Computed values

Pt2Ta2ZrSe10 (P3m1, #156), Sb_Pt (site 2 of 2), 1 out of 6 by r²SCAN+D3(BJ)-ATM+SOC (remark: doubtful: it includes the strain energy of another functional's geometry) → substitution energy 1.02 eV
BiSnBa2O6 (Fm-3m, #225), Fe_Bi, 1 out of 4 by HSE06 (remark: doubtful) → substitution energy -1.86 eV
Ba2NH (P-3m1, #164), As_N, 1 out of 9 by SevenNet-l3i5 (machine-learned potential) → substitution energy -0.65 eV
Al2Ga5Sb7 (Cm, #8), Sn_Ga (site 5 of 5), 1 out of 15 by PBEsol (remark: doubtful) → substitution energy 0.73 eV
LiBC4N4 (P-43m, #215), Al_B, 1 out of 4 by SevenNet-0+D3(BJ) (machine-learned potential) → substitution energy 0.93 eV
MoW2TaN4 (P-6m2, #187), C_N (next to 3 Mo and 3 W), 1 out of 16 by rMS-RPBEl (remark: doubtful: it includes the strain energy of another functional's geometry) → substitution energy -0.24 eV
Tl3PO4 (P63), Ge substituting for P, 1 in 4 by r²SCAN+SOC → substitution energy 4.64 eV
Ga2Te5 (I4/m), Ir substituting for Ga, 1 in 8 by PBEsol → substitution energy 1.73 eV
VAl12 (Im-3), Ga substituting for Al, 1 in 24 by PBEsol → substitution energy -0.03 eV
ReUB3 (P6_3/mmc, #194), Sr_U, 1 out of 6 by SCAN+rVV10 → substitution energy 3.12 eV
MoB3 (R-3m, #166), P_B, 1 out of 24 by TM (remark: doubtful: it includes the strain energy of another functional's geometry) → substitution energy 1.85 eV
ScNbC2 (P63/mmc), W substituting for Sc, 1 in 8 by rVV10 (remark: doubtful: it includes the strain energy of another functional's geometry) → substitution energy 0.77 eV